Simulation summary

| Compound | Symmetry | System | Theory | Remark | Result |
|---|---|---|---|---|---|
| CaF2 | Fm-3m | complex formed by a sodium atom occupying a calcium lattice site and a lanthanum atom occupying a calcium lattice site (Na_Ca–La_Ca), most favourable atomic arrangement for each defect charge | r²SCAN | the supercell may bias an open shell's anisotropy; not checked against measurements | lower bound over defect orientations of the formation energy change per unit tensile biaxial strain in the (001) plane, charge +1, Fermi level at VBM -144 meV/%; max. slope of formation energy vs. (001) biaxial tensile strain across orientational variants of the defect, q = +1, EF = VBM -73 meV/%; dE_f/dε for uniaxial stress ∥ [110] (ε > 0 in tension, q = +1, EF = E_VBM, min. over orientations) -39 meV/%; formation energy change per unit tensile strain under [110] uniaxial stress, highest value over orientations, q = +1, EF at the valence band maximum -18 meV/% |
| rhombohedral LaAlO3 | - | complex formed by hydrogen in an interstitial position and a hafnium atom occupying an aluminum lattice site (H_i–Hf_Al), most favourable atomic arrangement for each defect charge | HSE | rough, as the host's stress is far from linear; the supercell may bias an open shell's anisotropy; not checked against measurements | linear strain dependence of the formation energy under in-plane biaxial tension on (001), defect charge +1, Fermi level pinned at the valence band edge -391 meV/%; dE_f/dε for uniaxial stress ∥ [100] (ε > 0 in tension, q = +1, EF = E_VBM, min. over orientations) -195 meV/%; formation energy change per unit tensile strain under [100] uniaxial stress, highest value over orientations, q = +1, EF at the valence band maximum -23 meV/% |
| monoclinic HfO2 | P21/c | Nb on Hf's site next to Y on Hf's site, in its lowest form at each charge | r²SCAN | the supercell may bias an open shell's anisotropy; not checked against measurements | linear strain dependence of the formation energy under in-plane biaxial tension on (001), defect charge -1, Fermi level pinned at the valence band edge -130 meV/%; strain sensitivity of the charged-state formation energy at the VBM, q = -1, uniaxial tensile stress along [100], signed per unit tensile strain -77 meV/% |
| β-Si3N4 | P63/m | complex formed by a titanium atom occupying a silicon lattice site and a magnesium atom occupying a silicon lattice site (Ti_Si–Mg_Si), most favourable atomic arrangement for each defect charge | HSE | the supercell may bias an open shell's anisotropy; not checked against measurements | linear strain dependence of the formation energy under in-plane biaxial tension on (001), defect charge -1, Fermi level pinned at the valence band edge -359 meV/%; dE_f/dε for uniaxial stress ∥ [100] (ε > 0 in tension, q = -1, EF = E_VBM, min. over orientations) -127 meV/%; formation energy change per unit tensile strain under [100] uniaxial stress, highest value over orientations, q = -1, EF at the valence band maximum -84 meV/% |
| α-Al2O3 | R-3c | La on Al's site, in its lowest form at each charge | HSE | the supercell may bias an open shell's anisotropy; not checked against measurements | linear strain dependence of the formation energy under in-plane biaxial tension on (001), defect charge +2, Fermi level pinned at the valence band edge -388 meV/%; dE_f/dε for uniaxial stress ∥ [100] (ε > 0 in tension, q = +2, EF = E_VBM, min. over orientations) -158 meV/%; formation energy change per unit tensile strain under [100] uniaxial stress, highest value over orientations, q = +2, EF at the valence band maximum -101 meV/% |
| zircon-type ZrSiO4 | - | complex formed by an oxygen-site vacancy and a lanthanum atom occupying a zirconium lattice site (V_O–La_Zr), most favourable atomic arrangement for each defect charge | r²SCAN | the supercell may bias an open shell's anisotropy; not checked against measurements | linear strain dependence of the formation energy under in-plane biaxial tension on (001), defect charge -2, Fermi level pinned at the valence band edge -187 meV/%; dE_f/dε for uniaxial stress ∥ [100] (ε > 0 in tension, q = -2, EF = E_VBM, min. over orientations) -129 meV/%; formation energy change per unit tensile strain under [100] uniaxial stress, highest value over orientations, q = -2, EF at the valence band maximum -50 meV/% |
| monoclinic ZrO2 | P21/c | complex formed by a tantalum atom occupying a zirconium lattice site and a scandium atom occupying a zirconium lattice site (Ta_Zr–Sc_Zr), most favourable atomic arrangement for each defect charge | HSE | the supercell may bias an open shell's anisotropy; not checked against measurements | linear strain dependence of the formation energy under in-plane biaxial tension on (001), defect charge +1, Fermi level pinned at the valence band edge 91 meV/%; strain sensitivity of the charged-state formation energy at the VBM, q = +1, uniaxial tensile stress along [100], signed per unit tensile strain 39 meV/% |
| bixbyite In2O3 | Ia-3 | Al on In's site next to Mo on In's site, in its lowest form at each charge | HSE | the supercell may bias an open shell's anisotropy; not checked against measurements | lower bound over defect orientations of the formation energy change per unit tensile biaxial strain in the (001) plane, charge +2, Fermi level at VBM 89 meV/%; max. slope of formation energy vs. (001) biaxial tensile strain across orientational variants of the defect, q = +2, EF = VBM 159 meV/%; dE_f/dε for uniaxial stress ∥ [110] (ε > 0 in tension, q = +2, EF = E_VBM, min. over orientations) 17 meV/%; formation energy change per unit tensile strain under [110] uniaxial stress, highest value over orientations, q = +2, EF at the valence band maximum 86 meV/% |
| β-Ga2O3 | C2/m | Ca on Ga's site next to Hf on Ga's site, in its lowest form at each charge | HSE | the supercell may bias an open shell's anisotropy; not checked against measurements | linear strain dependence of the formation energy under in-plane biaxial tension on (001), defect charge +1, Fermi level pinned at the valence band edge -349 meV/%; strain sensitivity of the charged-state formation energy at the VBM, q = +1, uniaxial tensile stress along [100], signed per unit tensile strain -75 meV/% |
| Si2N2O | Cmc21 | complex formed by a carbon atom occupying a nitrogen lattice site and a carbon atom occupying a nitrogen lattice site (C_N–C_N), most favourable atomic arrangement for each defect charge | HSE | the supercell may bias an open shell's anisotropy; not checked against measurements | rate of change of formation energy with (001) in-plane biaxial tensile strain at charge 0 -97 meV/%; formation energy change per unit tensile strain under [100] uniaxial stress, defect charge 0 -15 meV/% |
| hafnon (HfSiO4) | - | cobalt atom occupying a hafnium lattice site (Co_Hf), most favourable atomic arrangement for each defect charge | r²SCAN | the supercell may bias an open shell's anisotropy; not checked against measurements | linear strain dependence of the formation energy under in-plane biaxial tension on (001), defect charge -1, Fermi level pinned at the valence band edge 137 meV/%; dE_f/dε for uniaxial stress ∥ [100] (ε > 0 in tension, q = -1, EF = E_VBM, min. over orientations) 44 meV/%; formation energy change per unit tensile strain under [100] uniaxial stress, highest value over orientations, q = -1, EF at the valence band maximum 86 meV/% |
| HfZrO4 | Pc | complex formed by a titanium atom occupying a hafnium lattice site and an aluminum atom occupying a zirconium lattice site (Ti_Hf–Al_Zr), ordered alloy, lowest-energy configuration for each charge state | HSE | the supercell may bias an open shell's anisotropy; not checked against measurements | linear strain dependence of the formation energy under in-plane biaxial tension on (001), defect charge -2, Fermi level pinned at the valence band edge 20 meV/%; strain sensitivity of the charged-state formation energy at the VBM, q = -2, uniaxial tensile stress along [100], signed per unit tensile strain -15 meV/% |
| rutile GeO2 | - | vanadium atom occupying a germanium lattice site, most favourable atomic arrangement for each defect charge | HSE | the supercell may bias an open shell's anisotropy; not checked against measurements | linear strain dependence of the formation energy under in-plane biaxial tension on (001), defect charge -1, Fermi level pinned at the valence band edge -56 meV/%; strain sensitivity of the charged-state formation energy at the VBM, q = -1, uniaxial tensile stress along [100], signed per unit tensile strain -15 meV/% |
| C-type Sc2O3 | - | complex formed by an oxygen-site vacancy and a zirconium atom occupying a scandium lattice site (V_O–Zr_Sc), most favourable atomic arrangement for each defect charge | r²SCAN | the supercell may bias an open shell's anisotropy; not checked against measurements | min. slope of formation energy vs. (001) biaxial tensile strain across orientational variants of the defect, charge 0 -42 meV/%; maximum dE_f/dε over defect orientations for biaxial tensile strain in the (001) plane, charge state 0 -4 meV/%; minimum ∂E_form/∂ε over orientations, uniaxial tension along [110] with lateral relaxation, charge state 0 -28 meV/%; strain derivative of the defect formation energy for uniaxial stress along [110] (tensile strain positive), charge state 0, maximum over defect orientations 8 meV/% |
| MgO | Fm-3m | Ni on Mg's site, in its lowest form at each charge | DD-r2SCAN | the supercell may bias an open shell's anisotropy; not checked against measurements | lower bound over defect orientations of the formation energy change per unit tensile biaxial strain in the (001) plane, charge -1, Fermi level at VBM -112 meV/%; max. slope of formation energy vs. (001) biaxial tensile strain across orientational variants of the defect, q = -1, EF = VBM -42 meV/%; dE_f/dε for uniaxial stress ∥ [110] (ε > 0 in tension, q = -1, EF = E_VBM, min. over orientations) -53 meV/%; formation energy change per unit tensile strain under [110] uniaxial stress, highest value over orientations, q = -1, EF at the valence band maximum -20 meV/% |